Calculated properties

## methylated a-SiO2 (SiOCH model) with 2.8 Si-CH3 and 1.4 OH per nm², reaction O-H* + RuCpEt(CO)2 → O-RuEt(CO)2* + CpH (RuCpEt(CO)2 = dicarbonyl(cyclopentadienyl)(ethyl)ruthenium), 10 Pa gas pressure, 1.45 nm² cell
transition-state theory on optB88-vdW//r2SCAN+rVV10 results
remark: r2SCAN+rVV10 missed its lab check on sticking probabilities; one patch of a glass that a learned potential made; the slab may have a lower form
kB T² d ln k/dT for the reaction from the adsorbed state at 250 °C: 1.12 eV
lg(k/s⁻¹) for the reaction starting from the adsorbed state, 250 °C: 2.0
log10 of the reverse rate constant in s⁻¹ at 250 °C: 9.7
log10 of the probability of reaction per gas-surface collision at 250 °C: -9.4